Computed values

* ZrSnGe₂ (P3m1): PET-OMAD-S (machine-learned potential) volume 22.4 Å³ per atom
* ZrMo3N4 (P-3m1): PET-OMAD-S (machine-learned potential) (remark: without LO-TO splitting) highest zone-center phonon 964 cm⁻¹
* WVN₂ (Imm2): r2SCAN+rVV10 density of states within about 0.2 eV of the Fermi level 0.508 states/eV per atom, mean Fermi velocity 3.975 10⁵ m/s
* zirconium silicate (Cmmm): PBEsol static dielectric constant 27.9; vs expt.: ZrSiO4 (phase not stated): static permittivity = 12 (293 K)
* TiGeO₄ (Cmmm), -2% (100) biaxial strain: GW (G0W0@PBEsol) computed band gap 3.00 eV
* MnCoPdNi (Pmmm), -1% biaxial strain in the (001) plane: PBEsol volume 11.8 Å³ per atom
* 21R-SiC (R3m): r²SCAN hole mass (harmonic mean over directions) 0.606 m_e; vs expt.: SiC (6H, P63mc): hole mass = 1 m_e
* Sr2TiHfO6 (Amm2), -1% biaxial strain in the (001) plane: PBE longest distance from Sr to its first shell of neighbours 3.199 Å, strain normal to the (001) plane 0.758 %